DFT results

Calculations on a thin film exposing the (010) face of BaSnS2 (~12 Å thick, outermost Ba replaced by Pb) with TPSS yield a calculated VBM–CBM gap of 1.88 eV.
With DFT (PBE), we obtain for the (110) surface of tetragonal GeAlAsSe (#123) (d_slab = 11.0 Å) a mean nearest-neighbour distance of 2.594 Å, a slab thickness d between the centres of the outermost atoms of 8.389 Å and a closest atom–atom distance of 2.554 Å.
With DFT (PBE), we obtain for a neutral W vacancy in WMoN2 (P-6m2) (36-atom cell, from the pure elements) (remark: doubtful: it includes the strain energy of another functional's geometry) a defect formation enthalpy ΔH_f of -1.87 eV.
Calculations on neutral Zr_Si in reidite (ZrSiO4) (#88) (24-atom supercell, referenced to the pure elements) with PET-OMat-S (machine-learned potential) yield a defect formation enthalpy ΔH_f of -0.90 eV.
Calculations on orthorhombic In2Ga2P3Sb (#38) with PBEsol+D3(BJ) yield a calculated gap between the highest occupied and lowest unoccupied levels of 0.000 eV.
Calculations on a sheet of scacchite (MnCl2) (R-3m) (1 layer) with rev-vdW-DF2 (remark: not the ground state) yield a calculated VBM–CBM gap of 1.53 eV.
With DFT (PBE), we obtain for the (11-20) surface of MgLa2TiO6 (R-3) (5.6 Å film) an E_vac − E_CBM of 2.30 eV.
With DFT (PBE), we obtain for the (10-10) surface of hexagonal WSiC2 (#186) (d_slab = 13.4 Å) a vacuum work function of 4.38 eV.